DFT results

crystal & system & theory & enthalpy of solution of As substituting for Si [eV] & Si-site substitutional solution enthalpy of As at solute saturation [eV] & volume change per As atom substituting for Si [Å³] & E$_b$(As_Si–vacancy) [eV] \\
\hline
C40 TiSi$_2$ & dilute As dopant & DFT-r2SCAN & -0.30 & 0.23 & 2.1 & 0.26 \\